Zn₁₆In₂O₁₉ in Immm by HSE06 => computed band gap 2.22 eV
Zn₂Mn₆Sb₁₆O₃₃ in P1, neutral V(O) defect, O-rich conditions by r2SCAN+U => defect formation energy 0.51 eV